First-principles data

HSE06+D3 run on SrSn3S4 [P2_1/m], no spin finished: atomic volume = 23.3 Å³/atom
DFT-LDA run on ZrTa3C4 [I4/mmm], dilute Si solute finished: C-site substitutional solution enthalpy of Si = 3.07 eV, ΔH_sol(Si on C site) at saturation = 3.39 eV, change in supercell volume on replacing one carbon atom with silicon = 10.6 Å³
r2SCAN meta-GGA run on spinel ZnIn2O4, (210) surface finished: specific surface energy = 1.34 J/m2
r2SCAN meta-GGA run on LTO La2CuO4, (110) surface finished: specific surface energy = 0.99 J/m2
r2SCAN meta-GGA run on TiV4W [C2/m], (110) surface finished: work function φ = 3.85 eV
r2SCAN+rVV10 run on Cd2TeS [Cm], (010) surface finished: ionization potential (IP) = 5.81 eV
HSEsol run on Pb7BeGa16Te16Se16 [P1] finished: heat of formation = -0.52 eV/atom
r2SCAN meta-GGA run on Rb2AgVTe4 [Fddd] finished: rigidity modulus = 7 GPa, Young's modulus = 17 GPa